First-principles data

A (1 1 0)-oriented surface of Na4IrO5 (space group I4) was studied in r2SCAN, where its IP equals 3.68 eV.
Within r2SCAN, a (0 1 0)-oriented surface of BeSnAsP (space group Cc) is found to have an IP of 5.24 eV.